First-principles data

compound & symmetry & theory & result \\
\hline
Bi₂Ag₄Sr & R3̄m, No. 166 & r²SCAN & Drude plasma frequency 2.28 eV; v_F,rms 5.86 ×10⁵ m/s; ρλ 58.5 ×10⁻¹⁶ Ω m²; lowest plasma frequency ω_p 2.22 eV; maximum plasma energy ħω_p 2.40 eV; product of resistivity and electron mean free path along the most favourable axis 55.1 ×10⁻¹⁶ Ω m² \\
LuDyCs₂S₄ & P3̄m1, No. 164 & r²SCAN+rVV10 & electron occupation of the 3p subshell per sulfur atom 4.9; VBM-referenced center of mass of the occupied S 3p partial DOS -1.49 eV \\
BaPdSb & I41md & r²SCAN+rVV10 & electric field gradient (EFG) V_zz at barium nuclei -3.25 ×10²¹ V/m²; Ba quadrupolar asymmetry parameter η_Q 0.18; size of the Ba NMR quadrupolar coupling C_Q 18.5 MHz; highest pure quadrupole resonance frequency of barium 9.31 MHz; electric field gradient (EFG) V_zz at palladium nuclei 9.86 ×10²¹ V/m²; Pd quadrupolar asymmetry parameter η_Q 0.08 \\
Zr3Rh2PdZn2Al & Amm2 & r²SCAN & Drude plasma frequency 3.40 eV; v_F,rms 3.12 ×10⁵ m/s; ρλ 14.9 ×10⁻¹⁶ Ω m²; lowest plasma frequency ω_p 2.81 eV; maximum plasma energy ħω_p 4.31 eV; product of resistivity and electron mean free path along the most favourable axis 10.2 ×10⁻¹⁶ Ω m² \\
MoHg₂F₅ & C2/m, No. 12 & r²SCAN+U & Drude plasma frequency 1.36 eV; v_F,rms 2.52 ×10⁵ m/s; ρλ 96.1 ×10⁻¹⁶ Ω m²; lowest plasma frequency ω_p 0.31 eV; maximum plasma energy ħω_p 2.05 eV; product of resistivity and electron mean free path along the most favourable axis 59.3 ×10⁻¹⁶ Ω m² \\
CdNa₂OTe & P4/mmm, No. 123 & r²SCAN & electron effective mass m* 0.18 m_e \\
K₂MgMo₂O₈·2H₂O & P1̄, No. 2 & r²SCAN & electron effective mass m* 3.90 m_e \\
KTl2Cu2Br7 & I4/mmm & r²SCAN+rVV10 & N(E_F) with SOC 0.22 per eV per atom \\
C₁₆H₂₁NO₂ & P2₁, No. 4 & r²SCAN+rVV10 & shortest C–H bond length 1.08 Å; shortest C–O bond length 1.21 Å; shortest C–C distance 1.39 Å; shortest C–N bond length 1.46 Å \\
FeCrV₂ & Fm3̄m, No. 225 & r²SCAN & average spin moment per V atom including induced moments 1.68 μB; average spin moment per Cr atom including induced moments 1.89 μB; average spin moment per Fe atom including induced moments 2.04 μB \\
PtCoSi₄ & P4/mmm, No. 123 & r²SCAN & mean interband ε″ (800–2500 nm) 25 \\
OsRa₃O₇ & P4/mbm, No. 127 & r²SCAN & ΔE(VB1–VB2) 0.00 eV \\
pyrite-type RhS₂ & - & r²SCAN & net magnetic moment μ 0.00 μ_B/atom \\
Zn₈Cu₄Mg & I4/mmm, No. 139 & r²SCAN & imaginary part of the interband dielectric function at 0.5 eV 110; imaginary part of the interband dielectric function at 0.75 eV 93; imaginary part of the interband dielectric function at 1 eV 97; imaginary part of the interband dielectric function at 1.25 eV 62; imaginary part of the interband dielectric function at 1.5 eV 50; imaginary part of the interband dielectric function at 2 eV 25 \\
Sr2Cu2GaAlO7 & Ima2 & r²SCAN+U & net magnetic moment μ 0.00 μ_B/atom \\
InPdSrBa & R3m, No. 160 & r²SCAN+rVV10 & electric field gradient (EFG) V_zz at indium nuclei 13.9 ×10²¹ V/m²; In quadrupolar asymmetry parameter η_Q 0.00; size of the In NMR quadrupolar coupling C_Q 259 MHz; highest pure quadrupole resonance frequency of indium 43.2 MHz \\
Rb2Ce2CdSe6 & C2/m & r²SCAN+rVV10 & energy above hull (E_hull) 79 meV/atom; cohesive energy of the solid 4.07 eV atom⁻¹; volumetric mass density 4.76 g/cc \\
PbBaSi₂O₆ & Cmcm, No. 63 & HSE06 & calculated minimum direct energy gap 5.61 eV; calculated energy gap including spin-orbit interaction 4.95 eV; calculated SOC-corrected minimum direct gap 5.24 eV \\
C8H12Ag2FeN4O2S2 & P21/c & r²SCAN+rVV10 & enthalpy of formation -0.06 eV atom⁻¹ \\
YBaF₆ & P1̄, No. 2 & r²SCAN & calculated bandgap energy 1.20 eV \\
MnBa₃S₅ & I4/mcm, No. 140 & r²SCAN+rVV10 & shortest Mn–S bond length 2.17 Å; shortest Ba–S bond length 3.10 Å \\
AuFr₂Br & R3̄m, No. 166 & r²SCAN+rVV10 & mean atoms-in-molecules (AIM) basin volume for Fr 45.5 Å3; mean atoms-in-molecules (AIM) basin volume for Au 50.1 Å3; mean atoms-in-molecules (AIM) basin volume for Br 47.9 Å3 \\
Al₃Pd₂IrSc₃ & P6̄2m, No. 189 & r²SCAN & rigidity modulus 28.9 GPa; elastic modulus 80.4 GPa; Poisson ratio 0.39; volumetric mass density 6.53 g/cc; bulk modulus of elasticity 123 GPa; universal anisotropy index (5G_V/G_R + K_V/K_R − 6) 1.3 \\
Zn₄RuSc₂ & P4/nmm, No. 129 & r²SCAN & Drude plasma frequency 1.81 eV; v_F,rms 4.09 ×10⁵ m/s; ρλ 64.3 ×10⁻¹⁶ Ω m²; lowest plasma frequency ω_p 1.68 eV; maximum plasma energy ħω_p 1.87 eV; product of resistivity and electron mean free path along the most favourable axis 63.2 ×10⁻¹⁶ Ω m² \\